Computed values

compound & case & method & remark & result \\
\hline
Ge_2O≡Ge dangling bond near the Ge(001)/Al2O3 interface & 0.3 Å into the Ge from interface 2, the lower (001) face of Ge against Al2O3, total charge 0, reaction: Ge-H + H′2 → Ge-H′ + HH′ & RPBE & one path at one site in one model; not checked against measurements & energy of the reaction's starting structure, taking the isolated uncharged passivated site plus H2 in vacuum as zero 0.71 eV; FS energy vs. lone neutral passivated center and H2(g) 0.71 eV \\
•Si≡Si3 defect near the HfSiO4/Si(001) interface & 0.5 Å into the Si from interface 2, the lower (001) face of Si against HfSiO4, total charge 0, reaction: Si-H + H′2 → Si-H′ + HH′ & DFT (r2SCAN) & one path at one site in one model; the same calculation in HSE06 missed its lab check & energy of the reaction's starting structure, taking the isolated uncharged passivated site plus H2 in vacuum as zero 0.16 eV; energy at the top of the reaction barrier, taking the isolated uncharged passivated site plus H2 in vacuum as zero 2.60 eV; FS energy vs. lone neutral passivated center and H2(g) 0.15 eV \\
Ge dangling bond bonded to two O atoms and one Ge atom near the interface between GeO2 and Ge(001) in model 2 & 1.1 Å into the amorphous GeO2 from interface 1, total charge 0, reaction: Ge-H + H′2 → Ge-H′ + HH′ & hybrid DFT (HSE06) & one path at one site in one model; not checked against measurements & energy of the reaction's starting structure, taking the isolated uncharged passivated site plus H2 in vacuum as zero 0.15 eV; energy at the top of the reaction barrier, taking the isolated uncharged passivated site plus H2 in vacuum as zero 2.92 eV; FS energy vs. lone neutral passivated center and H2(g) 0.61 eV \\